{"compound": "the gas-phase dissociative ionization e⁻ + C2Cl4 → CCl2CCl⁺ + Cl + 2 e⁻", "system": "parent molecule: tetrachloroethylene", "method": "r2SCAN-D4//ωB97X-D3(BJ)", "thermochemical onset at 0 K [eV]": 12.43}
{"compound": "silanol-terminated alpha-cristobalite SiO2 (101) surface (4.9 single OH/nm²) after a HCl uptake of 4.9 molecules/nm²", "system": "cell area 1.63 nm²", "method": "r2SCAN+rVV10", "back-bond scission count per cell": 0.0}